Crystal, Case, Functional, Remark, Longitudinal surface stress along the 5.03 Å edge of the surface cell (negative if compressive) [N/m], in-plane surface stress normal to the 5.03 Å lattice vector (positive = tensile) [N/m], Absolute in-plane shear surface stress parallel to the 5.03 Å cell edge [N/m]
unsupported 6-cation-layer ZrO₂ (010) slab cleaved from the centrosymmetric orthorhombic Pbcn phase, "reference cell for hkl: 5.0 × 5.6 × 5.2 Å, adsorbate loading per face: 1 H₂O per 26 Å²", r2SCAN+rVV10, not checked against measurements; the Pbcn crystal isn't quite a minimum; it may have no barrier to the lower form; only metastable, -0.20, -1.94, 0.38